Calculated properties

La4Rh3 (space group I-43d) | r2SCAN+rVV10 | ΔH_f: -0.71 eV atom⁻¹
Ba2LuNbO6 (space group Fm-3m) | r2SCAN | bulk modulus B_0: 154 GPa